Simulation summary

Within HSE06, Mg2ZnO3 (space group Immm, no. 71) is found to have a theoretical smallest direct band-gap energy Eg,dir of 5.38 eV.

Ge3S5 (space group C2/m) was studied in r2SCAN+rVV10, where its decomposition energy (negative if stable) equals 11 meV/atom.

Within r2SCAN, cation-ordered rocksalt Li3NbO4 is found to have a bulk modulus K of 104 GPa.

Within HSE06+D3, CON2S2 (space group C2/c) is found to have a magnetic moment per atom of 0.00 μB per atom.